Computed values

monoclinic BrCl2LiMg (P21/m, #11) | r²SCAN+rVV10 | average Bader volume of Li: 3.7 Å^3 | average Bader volume of Mg: 5.6 Å^3 | average Bader volume of Br: 35.7 Å^3 | average Bader volume of Cl: 31.8 Å^3